According to r2SCAN+rVV10, the etch reaction MgCl2(s) + 2 PF3(g) → MgCl2(PF3)2(g) of solid MgCl2 in R-3m has an overall reaction energy per atom removed of 1.94 eV.
According to ωB97M-V//r2SCAN+rVV10, the reaction Al* + 3 F* + H2O(g) → Al vacancy + AlF2(OH)(g) + HF(g) at a top Al atom (originally bonded to 3 F and 3 O) on fluorinated α-Al2O3(0001), with 10.2 F per nm² (in a rebuilt form of the surface, 1.37 nm² cell) (remark: r2SCAN+rVV10 missed its lab check on which materials etch; the surface has many rebuilt forms, and lower ones may exist) has an overall reaction energy per atom removed of 5.09 eV.
At the r2SCAN+rVV10 level, the etch reaction LaCl3(s) + CH3OH(g) → LaCl2(OCH3)(g) + HCl(g) of solid LaCl3 in P63/m shows an overall reaction energy per atom removed of 3.92 eV.
At the r2SCAN+rVV10 level, the reaction Mn* + 2 Cl* + 2 H2(g) → Mn vacancy + MnH2(g) + 2 HCl(g) at a top Mn atom (originally bonded to 5 Cl) on MnCl2(10-14) (1.58 nm² cell) (remark: this method missed its lab check on which materials etch) shows an overall reaction energy per atom removed of 6.53 eV.